Simulation summary

- HZO (HfZrO4) (space group #7), aluminum–fluorine complex (Al_Zr–F_O), polar orthorhombic phase, Hf and Zr in alternate (001) planes, charge +1, spin 1/2, on the O site with 2 Hf and 1 Zr at a mean 2.11 Å, about C1 symmetry, nucleus: O with 1 Al at 1.89 Å, 1 Hf at 2.30 Å and 1 Zr at 2.60 Å, with the most spin: PBEsol on HSE06 geometries (remark: a lower, rearranged state exists) isotropic part of the ¹⁷O hyperfine tensor -30.1 MHz, uniaxial hyperfine constant b of the oxygen-17 nucleus (A∥ = a + 2b) -87.2 MHz, electric quadrupole interaction constant eQV_zz/h of O-17 -8.30 MHz, Voronoi atomic spin population ρ 0.574 electrons
- corundum (aluminum oxide), calcium–zirconium complex (Ca_Al–Zr_Al), charge -1, spin 1/2, about C3 symmetry, nucleus: O with 4 Al at 1.83 to 1.99 Å, 4.36 Å from the atom with the most spin, mean of 3 alike: hybrid DFT (HSE06) isotropic part of the ¹⁷O hyperfine tensor -1.36 MHz, uniaxial hyperfine constant b of the oxygen-17 nucleus (A∥ = a + 2b) -0.23 MHz, electric quadrupole interaction constant eQV_zz/h of O-17 2.14 MHz, nuclear quadrupole coupling asymmetry η 0.22, Voronoi atomic spin population ρ 0.001 electrons